r2SCAN+rVV10//rev-vdW-DF2 predicts that the reaction IrCp(CO)2* + O* → IrCp(CO)* + CO2* on Ir(211) precovered with 7.7 O per nm² (1.82 nm² surface supercell) (remark: the same calculation in rev-vdW-DF2 missed its lab check on clean surfaces' barriers; an adsorbed state may be short-lived; the barrier may be too low, as DFT didn't follow the whole path; DFT didn't follow the whole path) has a transition-state energy relative to the separately adsorbed reactants of 1.90 eV.

rev-vdW-DF2 gives the reaction RhCl(PF3)2* + Al* → Rh(PF3)2* + AlCl* on Rh(211) precovered with 5.6 Al per nm² (1.78 nm² surface supercell) (remark: this method missed its lab check on clean surfaces' barriers; an adsorbed state may be short-lived; it may split as it lands) a transition-state energy relative to the separately adsorbed reactants of 0.00 eV.

RPBE//rev-vdW-DF2 predicts that the reaction cyclo[CCH2CH2CHCCHCH2CH]* + O* → cyclo[CCHCH2CHCCHCH2CH]* + OH* on Pt(111) has a transition-state energy relative to the separately adsorbed reactants of 1.44 eV.

rev-vdW-DF2 predicts that the hexagonal MoSi2(10-11) surface reaction Si3H8(ad) + F(ad) → SiH3SiH2SiH2(ad) + HF(ad) (Si termination) (remark: this method missed its lab check; the surface itself rearranges) has a transition-state energy relative to the separately adsorbed reactants of 1.62 eV.

RPBE//rev-vdW-DF2 gives the reaction Mo(PhMe)2* + O* → Mo(cyclo[C(CH2)CHCHCHCHCH])(PhMe)* + OH* on Mo(110) precovered with 9.1 O per nm² (1.75 nm² surface supercell) (remark: includes a transfer of charge that depends on the cell, and is probably overstated; the barrier may be too high, as the path starts above the reactants' lowest state) a transition-state energy relative to the separately adsorbed reactants of 3.03 eV.

optB88-vdW//rev-vdW-DF2 predicts that the reaction CH3CH2OH* + O* → CH3CH2O* + OH* on Ru(0001) precovered with 9.8 O per nm² (1.02 nm² cell) (remark: the same calculation in rev-vdW-DF2 missed its lab check on clean surfaces' barriers; a lower minimum lies just before the saddle) has a transition-state energy relative to the separately adsorbed reactants of 0.34 eV.

r2SCAN+rVV10//rev-vdW-DF2 predicts that the surface reaction AlI3* + CuI* → AlI4* + Cu* on an Al/Cu-terminated η2-CuAl(001) slab in the b < c < a axis setting (remark: the same calculation in rev-vdW-DF2 missed its lab check; only an estimate, as no saddle converged; further bonds break past the saddle) has a transition-state energy relative to the separately adsorbed reactants of 1.27 eV.

rev-vdW-DF2 predicts that the surface reaction Al(C2H5)3I* + ZrI3* → Al(C2H5)2I* + Zr(C2H5)I3* on Al-terminated D0_23-ZrAl3(110) (remark: this method missed its lab check; a reactant or product has no intact minimum) has a transition-state energy relative to the separately adsorbed reactants of 0.53 eV.

rev-vdW-DF2 predicts that the reaction Mo(Cp)* + H* → Mo* + CpH* on Si-terminated Mo5Si3(110) (remark: this method missed its lab check) has a transition-state energy relative to the separately adsorbed reactants of 3.69 eV.